Formula & Symmetry & Method & Remark & E_mix (ref. Pd3In and Mg3In, both Pm-3m) [meV/atom] \\
\hline
MgPd2In & P4/mmm, #123 & r²SCAN & doubtful: the cell and its end members may not have kept one structure & -337.8 \\